Compound & Space group & Case & Method & Remark & Result \\
\hline
AgNiTi2F11 & C2/m & - & PBE+U & - & net magnetization 0.13 Bohr magnetons per atom \\
Sr2TiCrO6 & P4/mmm & - & PET-OMat-S (machine-learned potential) & - & bulk modulus K 157 GPa \\
Sc$_3$Al$_2$InN$_6$ & C2/m & (001) biaxial strain, ε = -1.5% & PBE0 & - & theoretical lowest direct band-gap energy E$_{dir}$ 2.632 eV \\
brucite MgH$_2$O$_2$ & P$\bar{3}$m1 & - & GW (G0W0 from PBE) & - & theoretical lowest direct band-gap energy E$_{dir}$ 7.435 eV \\
LuLaIr$_6$B$_4$ & P6/mmm & - & PET-OMat-S (machine-learned potential) & - & formation energy from the elements -0.66 eV/atom \\
GdGa$_3$O$_6$ & Cm & (001) biaxial strain, ε = +2.4% & MACE-MPA-0+D3(BJ) (machine-learned potential) & - & strain-induced change in total energy 10.13 meV per atom; average in-plane stress (σ$_{xx}$ + σ$_{yy}$)/2 (tensile > 0) 5.404 GPa \\
3R-copper indium oxide & - & (0001) biaxial strain, ε = +2.25% & PW91 & - & strain-induced change in total energy 7.269 meV per atom; average in-plane stress (σ$_{xx}$ + σ$_{yy}$)/2 (tensile > 0) 3.482 GPa \\
PbSi$_2$Ge$_3$ & I$\bar{4}$m2 & - & DFT (PBEsol) & without LO-TO splitting & highest Γ-point phonon frequency 368 cm^-1 \\
antimony tritelluride & - & 2D slab & optB88-vdW & - & ionization potential (IP) 5.23 eV \\
Sc$_2$BN$_3$ & P6$_3$mc & - & DFT-LDA & - & hole effective mass (harmonic mean over directions) 2.527 m_e \\
Fe2Co3Mn3 & R-3m & - & SevenNet-0 (machine-learned potential) & - & atomic volume 11.1 Å^3/atom \\
CaMgF$_4$ & Cmc2$_1$ & - & DFT (PBEsol) & doubtful: it includes the strain energy of another functional's geometry & total energy with respect to the Pmn21 structure -52.92 meV per atom \\